Ta3WMo8 (space group P1), neutral Ta vacancy (site 1 of 3), 24-atom cell by DFT-r2SCAN (remark: doubtful: the result may have an error that comes from the set-up or the analysis) => avg. 1NN radial relaxation around the defect (+ outward, − inward) -0.033 Å
Mn3B2 (space group P4/mbm), neutral Mn vacancy (4-fold site), 40-atom cell by DFT-r2SCAN => avg. 1NN radial relaxation around the defect (+ outward, − inward) 0.054 Å, max. displacement of host atoms 0.099 Å
Zn2HgS2Te (space group P3m1), neutral point defect S_Hg, 24-atom cell by DFT-r2SCAN => avg. 1NN radial relaxation around the defect (+ outward, − inward) -0.077 Å, max. displacement of host atoms 0.646 Å
Ga3Al3P4As2 (space group Pm), neutral Ga vacancy (next to 4 P), 24-atom cell by DFT-r2SCAN => avg. 1NN radial relaxation around the defect (+ outward, − inward) 0.016 Å, max. displacement of host atoms 0.107 Å
MgAg12Sn3 (space group P4/mmm), neutral Ag vacancy (site 1 of 5), 32-atom cell by DFT-r2SCAN => avg. 1NN radial relaxation around the defect (+ outward, − inward) -0.019 Å, max. displacement of host atoms 0.067 Å
SnCdK2 (space group Cmcm), neutral point defect Sn_Cd, 32-atom cell by DFT-r2SCAN (remark: doubtful: the k-mesh, or the interpolation on it, may be too coarse) => avg. 1NN radial relaxation around the defect (+ outward, − inward) 0.133 Å, max. displacement of host atoms 0.136 Å
PtRh2Fe (space group P4/mmm), neutral point defect V_Pt, 32-atom cell by DFT-r2SCAN => avg. 1NN radial relaxation around the defect (+ outward, − inward) -0.047 Å, max. displacement of host atoms 0.053 Å
Cr5CsSe8 (space group C2/m), neutral point defect V_Se (site 4 of 4), 28-atom cell by DFT-r2SCAN => avg. 1NN radial relaxation around the defect (+ outward, − inward) 0.129 Å, max. displacement of host atoms 0.196 Å
TaHf4VC6 (space group P1), neutral point defect Vac_Hf (site 2 of 4), 36-atom cell by DFT-r2SCAN => avg. 1NN radial relaxation around the defect (+ outward, − inward) 0.069 Å, max. displacement of host atoms 0.147 Å
SnGe11 (space group Pm), neutral point defect V_Ge (site 5 of 11), 24-atom cell by DFT-r2SCAN => avg. 1NN radial relaxation around the defect (+ outward, − inward) -0.053 Å, max. displacement of host atoms 0.351 Å
BaHf4S8 (space group R-3m), neutral S vacancy (site 2 of 2), 26-atom cell by DFT-r2SCAN => avg. 1NN radial relaxation around the defect (+ outward, − inward) -0.039 Å, max. displacement of host atoms 0.216 Å
Ga2Na2GeS6 (space group Fdd2), neutral point defect V_S (site 3 of 3), 44-atom cell by DFT-HSE06 => avg. 1NN radial relaxation around the defect (+ outward, − inward) -0.347 Å, max. displacement of host atoms 0.802 Å